Computed values

Calculations on an α-NaFeO2-type KBiS2(11-20) slab (4.2 Å film) with WC yield an E_vac − E_CBM of 2.20 eV.
Calculations on a (11-20)-cut slab of InGaAlAs3 (about 8 Å thick (on the ordered crystal's own axes), with P for the outermost As) with LDA yield an E_vac − E_CBM of 4.31 eV.
Calculations on a 2D sheet of molysite (FeCl3) (2 layers) with rVV10 (remark: not the ground state) yield an E_vac − E_CBM of 6.89 eV.
With GGA-PBEsol, we obtain for the (11-20) surface of InGa2As2Bi (P3m1) (4.3 Å film) an E_vac − E_CBM of 3.69 eV.